Li2TaNbO6 (R3), -0.8% uniaxial strain along [11-20] / PET-MAD-S 1.6 (machine-learned potential) / E(ε) − E(0): 0.348 meV per atom / σ_uniaxial (tensile > 0): -1.427 GPa
SnHfS3 (Pnma), -3% uniaxial strain along [010], other dimensions held / PBEsol / E(ε) − E(0): 7.931 meV per atom / σ_uniaxial (tensile > 0): -3.635 GPa
Tl2ClI (Amm2, No. 38), -2.4% biaxial strain in the (001) plane, other dimensions held / rev-vdW-DF2 / E(ε) − E(0): 6.212 meV per atom / mean in-plane stress (negative in compression): -1.140 GPa
barium ferroniobate (P4/mmm, No. 123), -2% biaxial strain in the (110) plane / PET-OMat-S (machine-learned potential) (remark: not the ground state) / E(ε) − E(0): 9.985 meV per atom / mean in-plane stress (negative in compression): -5.901 GPa
Nb2CN (Pmmm, No. 47), +1.5% uniaxial strain along [010] / MACE-MPA-0 (machine-learned potential) / E(ε) − E(0): 1.760 meV per atom / σ_uniaxial (tensile > 0): 3.311 GPa
BiBa3Na3P2 (P-6, No. 174), +3.6% shear strain between [0001] and [11-20] / PET-MAD-S 1.6+D3(BJ) (machine-learned potential) / E(ε) − E(0): 3.330 meV per atom / τ_shear: 0.957 GPa
LaY3O6 (R3), -0.5% biaxial strain in the (0001) plane / PBEsol / E(ε) − E(0): 0.753 meV per atom / mean in-plane stress (negative in compression): -1.462 GPa
Ag2LaLi (P4/mmm, No. 123), -1.6% uniaxial strain along [110] / PET-OMAD-S (machine-learned potential) / E(ε) − E(0): 0.328 meV per atom / σ_uniaxial (tensile > 0): -0.284 GPa
Ag8SnSe6 (Pmn21), +1.5% biaxial strain in the (001) plane / PBE / E(ε) − E(0): 1.286 meV per atom / mean in-plane stress (negative in compression): 0.588 GPa
GaAlSc3N5 (Imm2, No. 44), +2.25% biaxial strain in the (010) plane, other dimensions held / MACE-MPA-0 (machine-learned potential) / E(ε) − E(0): 16.08 meV per atom / mean in-plane stress (negative in compression): 10.15 GPa
ZnMg (P63/mmc, No. 194), +2% biaxial strain in the (0001) plane, other dimensions held / PBEsol (remark: doubtful) / E(ε) − E(0): 5.674 meV per atom
HgZn3Se4 (Pm, No. 6), -1.5% biaxial strain in the (010) plane / Stillinger-Weber (force field) / E(ε) − E(0): 3.646 meV per atom / mean in-plane stress (negative in compression): -1.639 GPa
GeSi2 (P-3m1, No. 164), +1.2% biaxial strain in the (0001) plane / MACE-MPA-0 (machine-learned potential) / E(ε) − E(0): 3.340 meV per atom / mean in-plane stress (negative in compression): 2.046 GPa
Zn2SSe (P3m1, No. 156), +1% biaxial strain in the (0001) plane / LDA / E(ε) − E(0): 1.910 meV per atom / mean in-plane stress (negative in compression): 1.495 GPa
AsSI (Pnma), -1% biaxial strain in the (001) plane / r2SCAN+D3(BJ) / E(ε) − E(0): 0.971 meV per atom / mean in-plane stress (negative in compression): -0.538 GPa
CdHgTe2 (P3m1), +3.6% shear strain between [11-20] and [1-100] / Stillinger-Weber (force field) / E(ε) − E(0): 2.369 meV per atom / τ_shear: 0.625 GPa
FeCoNi (Imm2), -1% uniaxial strain along [010] / PET-OMat-S (machine-learned potential) / E(ε) − E(0): 0.353 meV per atom / σ_uniaxial (tensile > 0): -1.012 GPa
Al7As4Sb3 (R3m, No. 160), -0.5% biaxial strain in the (0001) plane / PET-OMAD-S (machine-learned potential) / E(ε) − E(0): 0.504 meV per atom / mean in-plane stress (negative in compression): -0.634 GPa
FePt3 (P4/mmm, No. 123), +0.8% uniaxial strain along [100] / PET-OMat-S (machine-learned potential) / E(ε) − E(0): 0.432 meV per atom / σ_uniaxial (tensile > 0): 1.161 GPa
CrWNb2N4 (Amm2, No. 38), -2% biaxial strain in the (001) plane / PET-OMat-S (machine-learned potential) / E(ε) − E(0): 17.76 meV per atom / mean in-plane stress (negative in compression): -14.51 GPa
Cd3S2Se (P3m1), -0.75% biaxial strain in the (0001) plane / PET-OMAD-S (machine-learned potential) / E(ε) − E(0): 0.777 meV per atom / mean in-plane stress (negative in compression): -0.656 GPa
Ge2Si (P3m1, No. 156), -1.5% uniaxial strain along [11-20] / GFN1-xTB (tight binding) / E(ε) − E(0): 1.774 meV per atom / σ_uniaxial (tensile > 0): -1.613 GPa
SiO2 (P1), +2% biaxial strain in the (001) plane / PBEsol / E(ε) − E(0): 3.658 meV per atom / mean in-plane stress (negative in compression): 1.974 GPa
niobium(IV) selenide, ultrathin sheet, +2.4% uniaxial strain in its plane, at right angles to a shortest lattice vector, other dimensions held / PET-MAD-S 1.6 (machine-learned potential) / E(ε) − E(0): 4.009 meV per atom / uniaxial stress (tension positive): 1.507 N/m